Computed values

4H-SiC (P6_3mc), defect pair of substitutional fluorine on the carbon site and substitutional nitrogen on the carbon site (F_C–N_C), 4H polytype, charge +1, spin 1/2, on the hexagonal site of C and the quasi-cubic site of C, about C1 symmetry, nucleus: C with 4 Si at 1.86 to 1.90 Å, 1.86 Å from the atom with the most spin by DD-PBE0 on HSE06 geometries (remark: this charge is never the stable one) -> isotropic ¹³C hyperfine coupling constant 31.0 MHz, dipolar ¹³C hyperfine coupling constant T (A∥ = a_iso + 2T) 4.18 MHz, N↑ − N↓ in the atom's Voronoi cell 0.054 electrons